crystal; symmetry; theory; remark; surface energy [J/m2]
(111) La₂Si₂O₇ surface; Pnma; r2SCAN; perhaps lowered by a distortion; 1.07
(111) Tl₂SnCl₆ surface; Fm-3m; r2SCAN; -; 0.07